Calculated properties

InAl3PAs3 (space group P3m1), point defect V_Al^× (site 1 of 3), 32-atom supercell; LDA (remark: doubtful: the moment doesn't fit the electron count, so bands are partly filled on this k-mesh); total magnetization of the cell: 1.153 μB; largest local magnetic moment (spin contribution): 0.155 μB
ScW (001) (space group P4/nmm), 22.5 Å thick layer; PBEsol; specific surface energy: 0.83 J m⁻²
WGeAs (space group C2/m); r2SCAN; volume per atom: 16.9 Å³/atom
AuAg3 (space group I4/mmm), neutral Ag vacancy (site 2 of 2), 32-atom cell, Au-rich; PBEsol; ΔE_f: 0.94 eV
Cs2TcBr4I2 (100) (space group I4/mmm), 7.8 Å thick layer; r2SCAN; work function: 5.55 eV
RaSrBr4 (space group R-3m), point defect Y_Sr, substituted fraction x = 1/4; r2SCAN; calculated max. energy gap near E_F: 4.331 eV; calculated energy gap between occupied and unoccupied states: 0.000 eV
tetragonal potassium niobate, point defect Ru_Nb, substituted fraction x = 1/8; r2SCAN; calculated max. energy gap near E_F: 1.074 eV; calculated energy gap between occupied and unoccupied states: 1.074 eV
Sr2Mn2OSe2F2 (space group I4/mmm); r2SCAN; a-axis length: 4.129 Å; cell parameter along the c axis: 18.98 Å